Calculated properties

Bi2Sb4S4Te5 (space group #8) | HSE12+SOC (remark: doubtful: the gap is so narrow that the bands may be crossed or inverted) | calculated smallest direct gap: 0.080 eV
Cu-Sn compound Cu3Sn (space group #194), Cu-site Pt (PtCu), dopant: Pt, 8.33% | r²SCAN | density of states within about 0.4 eV of the Fermi level: 0.299 states/eV per atom
Fe2CoAl (space group Pmmm), Zn substituting for Al, 1 in 8 | GGA-PBEsol | substitution energy: 1.26 eV
Ba2Cd2SeS3O16 (space group #1) | r²SCAN | energy of formation: -1.88 eV per atom
ordered InTe0.75S0.25, freestanding sheet | GAM (remark: doubtful) | electron affinity: 4.21 eV
Ta-Rh-Pd compound Ta5Rh4Pd (space group #123), (101) surface plane, 11.2 Å thick | r2SCAN+SOC | density of states within about 0.2 eV of the Fermi level: 0.775 states/eV per atom
Hf2Cu3Ga (space group Fmmm), Ag substituting for Cu (site 1 of 2), 16.7% Ag | GGA-PBEsol | density of states within about 0.4 eV of the Fermi level: 0.614 states/eV per atom
Rb2AgRhCl6 (rubidium silver rhodium chloride) (space group #164), (11-20) surface plane, 10.4 Å thick | HISS | calculated band gap: 3.25 eV